Calculated properties

Within GGA-PBEsol, Ta-site vanadium in M'-GdTaO4 (1 in every 4 substituted) is found to have a total spin magnetic moment of the cell of 28 μB and a highest spin moment of any atom of 6.871 μB.